We ran MACE-MPA-0 (machine-learned potential) on LaCo2GeSi (I4mm, tetragonal) (-2.25% biaxial strain in the (110) plane) and found that its energy relative to the unstrained cell is 12.30 meV/atom and its mean in-plane stress, positive in tension is -5.351 GPa. We ran GGA-PBE on defect chalcopyrite ZnAl2Se4 (-3% uniaxial strain along [001], other dimensions held) and found that its energy relative to the unstrained cell is 4.315 meV/atom and its uniaxial stress, positive in tension is -1.873 GPa. When a nanosheet of gallium selenide (GaSe) (+1% uniaxial strain along a shortest lattice vector, other dimensions held) is calculated with GGA-PBE, the energy relative to the unstrained cell is 0.531 meV/atom and the uniaxial stress, positive in tension is 0.675 N/m. When ordered Cd0.2Mg0.8O (I-4m2, tetragonal) (-0.8% biaxial strain in the (001) plane) is calculated with PET-OMat-S (machine-learned potential), the energy relative to the unstrained cell is 0.532 meV/atom and the mean in-plane stress, positive in tension is -0.816 GPa. We ran GGA-PBEsol on ordered Mg0.5Zn0.5HfO3 (R3, rhombohedral) (-2.4% biaxial strain in the (0001) plane) and found that its energy relative to the unstrained cell is 16.55 meV/atom and its mean in-plane stress, positive in tension is -9.614 GPa. When GeSn2N4 (P2_1/m, monoclinic) (+3% uniaxial strain along [001], other dimensions held) is calculated with PET-OMat-S (machine-learned potential), the energy relative to the unstrained cell is 8.348 meV/atom and the uniaxial stress, positive in tension is 5.697 GPa. When Zn6SeTe5 (P3m1) (-2% uniaxial strain along [1-100]) is calculated with PET-OMAD-S+D3(BJ) (machine-learned potential), the energy relative to the unstrained cell is 2.166 meV/atom and the uniaxial stress, positive in tension is -1.309 GPa. We ran GGA-PBEsol on ordered Ba0.5Sr0.5TiO3 (Fm-3m, cubic) (-3% uniaxial strain along [111]) and found that its energy relative to the unstrained cell is 10.62 meV/atom and its uniaxial stress, positive in tension is -9.383 GPa.